Calculated properties

tetragonal TaCo2Ag intermetallic [#123] by SCAN (remark: doubtful: it includes the strain energy of another functional's geometry) -> E_form 0.23 eV/atom
BiBr6Sb, sheet by PET-OMAD-S+D3(BJ) (machine-learned potential) -> E_form -0.83 eV/atom
orthorhombic cesium manganese sulfide (Cs2MnS2) [#72] by MACE-MPA-0 (machine-learned potential) -> E_form -0.99 eV/atom
monoclinic Bi3S3SbTe3 [#6], sheet, 1-layer-thick film by PBE+D3(BJ) -> E_form -0.25 eV/atom